We ran VASP (r2SCAN) on InP with 1×10¹³ cm⁻³ Mg at +0.6% strain (remark: the next with an even envelope) and found that its splitting to the next level is 23.6 meV. When GaP doped with zinc to a concentration of 1×10¹⁵ cm⁻³ at a strain of +0.5% is calculated with VASP (r2SCAN) (remark: the next with an even envelope), the splitting to the next level is 29.0 meV.